Compound  Symmetry  Theory  Result  experiment
GaAlGe2Te2  R3m  DFT (r2SCAN)  calculated band gap 0.77 eV  -
Li4Mn3O8  R-3m  r²SCAN+U  bulk modulus 118 GPa  -
Cs3MgBr5  I4/mcm  r²SCAN+rVV10  density 3.94 g/cm³; energy above competing phases 14 meV/atom; cohesive energy 3.25 eV/atom  -
Li2HoSi2  I4/mmm  DFT (r2SCAN)  energy of formation -0.51 eV/atom  -
Sr2PN3  Cmce  hybrid DFT (HSE06)  net moment 0.00 μB/atom  -
HP-bismuth oxide  -  DFT-PBE  energy of formation -1.15 eV/atom  Bi2O3 (P21/c): formation enthalpy = -573.9 kJ/mol
TiNiGa  P63/mmc  DFT (r2SCAN)  energy of formation -0.55 eV/atom  -
K2Fe7O10  P1  r²SCAN+U  largest atomic moment 3.69 μB; magnetisation 0.18 T; lead of parallel spins over the best other order -176 meV per magnetic atom  -